The reaction Ga* + H(Me2amd)(g) → Ga(Me2amd)* + H* (on O) (Me2amd = N,N'-dimethylacetamidinate) at a top Ga atom (originally bonded to 3 O) on bare (010) surface of β-Ga2O3 (in-plane supercell area: 1.37 nm2) was studied in r²SCAN+rVV10 (remark: not checked against measurements; the surface is metastable, as it has a lower form), where its reaction energy for uptake of the ligand equals -3.75 eV. Within r²SCAN+rVV10//rev-vdW-DF2, the reaction SiHCH3* → SiCH3* + H* on Si-terminated PtSi(011) (axes b < a < c) (remark: the same calculation in rev-vdW-DF2 missed its lab check) is found to have an activation energy (E_a) relative to the adsorbed reactant state of 0.46 eV. A substitutional F atom in Si (neutral defect with 1 unpaired electron, F moves off the site, effectively an interstitial with an adjacent vacancy) was studied in r²SCAN (remark: rough, as its spin state depends on the k-points), where its shortest F–Si distance among the neighbors of F and of its initial site equals 1.64 Å, its fluorine–silicon separation (2nd–3rd closest Si atoms neighbouring F or its initial position) equals 2.83 Å, its F–Si distance (4th nearest Si among the neighbors of F and of its original site) equals 2.84 Å and its distance r(F–Si) to the 5th–6th closest Si (counting the neighbours of F and those of its starting position) equals 3.11 Å. a defect of charge +2 consisting of holes self-trapped as a peroxide in an amorphous oxide of indium, gallium and zinc in the atomic ratio 10:1:1 (VBM-site average, E_F = E_CBM, vs. defect-free film) was studied in r²SCAN (remark: a learned potential made the glass; not checked against measurements, and a related check on crystals missed), where its E_f (q = +2) equals 2.05 eV. A surface O atom (bonded to Si, and to Si of the adsorbate; level with the adsorbate-free surface's top heavy atom) beside the adsorbed product of the step O-SiMe2(NMe2)* + H2O2 → O-SiMe2(OOH)* + HNMe2 (earlier: SiMe2(NMe2)2 binds at O-H and loses NMe2 as HNMe2) on OH-terminated α-cristobalite SiO2(101) bearing 4.9 single Si–OH groups per square nanometer (at a coverage of 0.61/nm²) was studied in HSE06 ΔSCF on r²SCAN+rVV10 geometries (remark: its lab check passed, but had no case like this; the product may have lower forms), where its binding energy E_b of the oxygen 1s level with respect to the vacuum level of the surface without adsorbates (calibrated to one measured line) equals 537.68 eV and its ΔE_B(O 1s) relative to the substrate line equals -0.27 eV. Within LAK, H_i in an Mo(110)/a-Al2O3/Mo(110) stack (z = 5.9 Å from the electrode's outer plane, interface 1, within a-Al2O3, 8.9×10¹³ cm⁻²) (remark: one site in one model) is found to have a charge state at the electrode Fermi level of 1 e, a Bader electron transfer from the defect to the electrode of 0.30 and a Q_Bader(H) of 0.59 e. Within r²SCAN+rVV10, one NH3 molecule on free-standing monolayer h-BN with a ten-atom hole (two fused rings) whose 8 rim atoms each carry one H (permeation TS, relaxed defect asymmetric about the sheet plane, one side designated upper) (remark: a lower path may be missing) is found to have a frozen-sheet ν̃_harm of the highest guest mode of 3573 cm-1, a harmonic vib. freq. of the guest (2nd highest, frozen host) of 3549 cm-1, a harmonic wavenumber ν̃ of the 3rd highest guest mode (rigid sheet) of 3449 cm-1, a 4th highest harmonic vibrational frequency of the guest with the sheet fixed of 1656 cm-1, a 5th highest harmonic vibrational frequency of the guest with the sheet fixed of 1652 cm-1 and a 6th highest harmonic vibrational frequency of the guest with the sheet fixed of 1131 cm-1. Within ωB97X-D3(BJ), gaseous InF3(NCMe)⁺ (doublet, cation of: (acetonitrile)trifluoroindium) is found to have an energy of zero-point vibrations of 1.421 eV. the loss of one Cl atom from adsorbed WCl6 to the W(110) surface, leaving WCl5* and Cl* was studied in rev-vdW-DF2 (remark: this method missed its lab check; it probably has a faster way to split), where its activation energy (E_a) relative to the adsorbed reactant state equals 0.14 eV and its transition-state energy referenced to the vapor-phase reactant equals -3.01 eV. Shear displacement of 1/2[1-11] across the (110) slip plane in RhAl intermetallic [#221] (in-plane biaxial strain of −2% (negative = compressive)) was studied in r²SCAN (remark: not checked against measurements; the energy rises all the way to the end), where its γ_usf with in-plane atomic positions held fixed and relaxation along the plane normal equals 1190 mJ/m² and its position of the unstable stacking fault as a fraction of the slip vector (normal relaxation only) equals 1. Mo(HCl)(NH)Cl2 on β-Mo2N(001) with both Mo and N atoms in the terminating layer was studied in optB88-vdW//rev-vdW-DF2 (remark: the same calculation in rev-vdW-DF2 missed its lab check; some starts fell apart, so it may be short-lived), where its energy of formation from Mo(s), HCl(g), NH3(g) and H2(g) equals -3.92 eV. adsorbed TaF5 on Al-terminated Al3Ta(110) was studied in rev-vdW-DF2 (remark: this method missed its lab check), where its adsorbate binding energy (negative = attractive) equals -2.21 eV and its formation energy w.r.t. Ta(s) + HF(g) + H2(g) equals -7.53 eV. Within vdW-DF2, Ta(NMe2)5 adsorbed on Ru(0001), with a full layer of H in fcc hollows (undissociated, 0.99 molecules/nm²) (remark: not checked against measurements; at best metastable, as a reacted form is lower in r2SCAN+rVV10) is found to have an electronic adsorption energy ΔE_ads, exothermic negative of -0.85 eV. Within r²SCAN on HSE06 geometries, a Hf vacancy in ordered Hf0.5Zr0.5O2 [#7] (polar orthorhombic phase, Hf and Zr in alternate (001) planes, charge -1, spin 1/2, about C1 symmetry, nucleus: Zr with 7 O at 2.04 to 2.29 Å, 5.12 Å from the atom with the most spin) (remark: the state is in doubt; the isotropic part is numerically unsure by about 3 MHz; the isotropic part lacks core polarization; in a test radical the isotropic part was over 25% off the all-electron value) is found to have an isotropic ⁹¹Zr HFCC of -0.38 MHz. Within r²SCAN-D4//PBE0-D3(BJ), the gas-phase reaction ZnMe2(NH2Me) → ZnMe2 + MeNH2 (remark: not checked against measurements) is found to have a reaction enthalpy for bond cleavage at 298 K of 35.6 kJ mol⁻¹. Within r²SCAN with half a core hole, an O atom (neighbours Ga at 1.83 Å (which has 4 O), Zn at 1.87 Å (4 O), Zn at 1.93 Å (4 O)) in amorphous phase of In-Ga-Zn-O with 1:1:2 cation stoichiometry (defect-free quenched configuration #4, spectral broadening 1 eV, measured ZnO peak used as the energy calibration standard) (remark: not checked against measurements; a learned potential made the glass) is found to have a σ_abs at the only O K-edge peak of 1.23 Mb. Within r²SCAN, C at the coincidence interface of Ir(111) with Ta-terminated WC-type TaN(0001) (most stable site, one solute atom per 1.02 nm², matched at 16:13 surface cells, rotated by 13.9°, TaN strained by 2.7% and 2.7%) (remark: an idealized interface, with no sites tried inside the TaN) is found to have a shortest C-Ir distance from the solute of 2.06 Å, a shortest C-Ta distance from the solute of 2.22 Å, a Bader charge on the C solute atom of -1.22 e and a carbon solute atomic volume from Voronoi analysis of 10.5 Å³. Al3Sc intermetallic [#221] (Cu3Au-type (L1_2), tensile loading in the [111] direction, zero transverse and shear stresses) was studied in r²SCAN (remark: this method missed its lab check), where its ideal tensile strength (first maximum of the true stress) equals 16.2 GPa and its normalised ideal strength σ_id/E equals 0.081. Within HSE, one Cl atom replacing one O atom in a-InGaZnO4 at a reduced density of 5.53 g/cm³ (O site, first coordination shell in the undefected structure: 2 Ga (1.81, 1.90 Å) + 1 In (2.14 Å)) (remark: a learned potential made the glass; not checked against measurements; one site in one model) is found to have a reaction energy E_r for occupying the vacant O site from ½Cl2 (charge state going from 0 to +1, electron chemical potential at the CBM, negative if downhill) of -1.70 eV and a reaction energy E_r for occupying the vacant O site from ½Cl2 (charge state going from +2 to +1, electron chemical potential at the CBM, negative if downhill) of -1.41 eV. Within RPBE//r²SCAN+rVV10, the etch step *NbCl2 + *Cl → NbCl3(g) (the Nb is an adatom, and takes Cl from the terrace) on Nb(110) whose terrace holds 4.9 Cl atoms per nm² (in-plane supercell area: 1.23 nm2) (remark: not checked against measurements) is found to have a ΔE to the adsorbed final state, prior to desorption of 0.20 eV. Within r²SCAN+rVV10, one Ir atom on free-standing monolayer 1H-WS2 with two neighbouring empty S columns (where it lands, in a periodic sheet of 77 atoms) is found to have a HOMO level, with the atom-side vacuum level as zero of -5.37 eV and an E_LUMO vs. vacuum level on the side with the atom of -4.97 eV. Cl substituting for Al at the Σ3 (111)[1-10] symmetric tilt grain boundary in CsCl-type RuAl (solute coverage 1.62 atoms/nm²) was studied in LAK + Landauer transport (remark: the same calculation in r2SCAN missed its lab check on pure metals' clean boundaries; may not be converged), where its change in specific resistance relative to the clean grain boundary equals 0.070 fΩ m², its Sharvin-corrected specific resistance equals 1.60 fΩ m², its mean reflection coefficient for electrons equals 68.9 % and its Landauer–Büttiker conductance per unit area equals 0.4308 ×10¹⁵ S/m². Within r²SCAN-D4//ωB97X-D3(BJ), the gas-phase DI channel e⁻ + ZnClBr → 2e⁻ + ZnCl⁺ + Br (remark: not checked against measurements) is found to have a thermochemical threshold E_th(0 K) of 12.99 eV. Within RPBE, a single Ta adatom on Cu(110) (remark: the same calculation in r2SCAN+rVV10 missed its lab check on metal adatoms; the adatom is metastable, as it's lower once it enters or rearranges the surface) is found to have an E_ad, free-atom reference (negative for exothermic adsorption) of -4.440 eV. the gas-phase dissociation MoO2Cl(OtBu) → MoO2(OtBu) + Cl was studied in r²SCAN-D4//ωB97X-D3(BJ) (remark: not checked against measurements), where its bond dissociation energy (BDE) at 0 K equals 4.48 eV. O-site C in monoclinic ZrO2 (charge +2, spin 1, on the O site with 3 Zr at a mean 2.09 Å, about C1 symmetry, nucleus: Zr with 6 O at 2.03 to 2.32 Å and 1 C at 2.44 Å, 2.44 Å from the atom with the most spin) was studied in HSE (remark: this charge is never the stable one; the ground state is unsure; the isotropic part lacks core polarization), where its anisotropic component (A∥ − A_iso)/2 of the ⁹¹Zr hyperfine tensor equals -5.42 MHz. tin cluster (n = 3) on a bare GaN(10-10) substrate (unreacted with the surface) was studied in r²SCAN+rVV10 (remark: this method missed its lab check), where its energy of the heaped or upright form less the flat-lying form equals 1.39 eV. the gas-phase EI fragmentation pathway SiF(SH) + e⁻ → [SiF]⁺ + SH + 2e⁻ was studied in r²SCAN-D4//ωB97X-D3(BJ) (remark: not checked against measurements), where its thermochemical threshold E_th(0 K) equals 11.29 eV. The reaction O-H* + Ru(tmm)(CO)3 → O-Ru(CO)3(tmm·H)* (Ru(tmm)(CO)3 = tricarbonyl(trimethylenemethane)ruthenium) at a full inhibitor layer of (dimethylamino)trimethylsilane (bound by SiMe3(NMe2) + H* → SiC3H9* + C2H7N; 2.8 per nm²), less one molecule per cell, on Cu2O(100) with 5.6 bridging OH per 100 Å² (model for the native oxide on copper) (lateral cell area 1.43 nm², under 10 Pa of gas) was studied in transition-state theory on r²SCAN+rVV10 (remark: not checked against measurements; the product can fall back, so it assumes a further step that takes 1 s; with estimated vibrations), where its log10 of the net turnover frequency in s⁻¹ at 150 °C, neglecting competing reactions equals -13.4, its log10 of the net turnover frequency in s⁻¹ at 250 °C, neglecting competing reactions equals -13.5 and its log10 of the net turnover frequency in s⁻¹ at 350 °C, neglecting competing reactions equals -13.5. TiO2 (anatase) ((001) film, -1% epitaxial strain, I41/amd phase, ideal anatase axes, a ≤ b, monodomain, at constant strain and T = 0 K) was studied in r²SCAN+rVV10 with PBEsol's Born charges and ε∞ (remark: this method missed its lab check), where its cross-plane relative permittivity ε_r from the D–E chord between ±1 MV/cm equals 27.8, its field-induced polarization perpendicular to the film at 1 MV/cm equals 2.37 μC/cm2 and its capacitive energy density at 1 MV/cm (E ⊥ film plane) equals 1.19 J/cm³. Within r²SCAN, a-In-Sn-O (In:Sn = 9:1) containing an H_i defect (defect charge -1, H bridging Sn and In at 1.86 and 1.97 Å respectively, H to nearest O 2.44 Å) (remark: a learned potential made the glass; this method's wavenumbers just missed their lab check) is found to have a highest-frequency H vibrational mode (harmonic) of 1412 cm-1 and a net Bader charge of H of -0.44 e. Within r²SCAN-D4//ωB97X-D3(BJ), the gas-phase dissociative electron attachment e⁻ + Ti(OEt)2 → Ti(OEt)⁻ + OEt (remark: not checked against measurements; a structure keeps a stray imaginary mode) is found to have a thermochemical threshold E_th(0 K) of 4.24 eV.